Simulation summary

Compound, Symmetry, Method, Remark, Alloy formation enthalpy from the I4̄2d parent compounds CuInS₂ and CuBS₂ [meV per atom]
Cu2InBS4, I-4, LAK, doubtful: it includes the strain energy of another functional's geometry, 24.72